Computed values

Task: estimate the PBEsol result for ordered Sn$_{0.25}$Ge$_{0.25}$Si$_{0.5}$O$_{2}$ in Pm, No. 6 ((1,1) superlattice).
Answer: average distance d$_{avg}$ from Sn to the 6 nearest atoms 2.026 Å and average distance d$_{avg}$ from Ge to the 6 nearest atoms 1.890 Å

Q: What does PBEsol give for ordered Sn$_{0.5}$Ge$_{0.25}$Si$_{0.25}$O$_{2}$ in Pm, No. 6?
A: The average distance d$_{avg}$ from Sn to the 6 nearest atoms is 2.037 Å.

Q: What does PBE give for ordered HfSn$_{0.5}$Si$_{0.5}$O$_{4}$ in Pc, No. 7 ((2,2) superlattice)?
A: The average distance d$_{avg}$ from Sn to the 6 nearest atoms is 2.072 Å and the average distance d$_{avg}$ from Si to the 6 nearest atoms is 1.866 Å.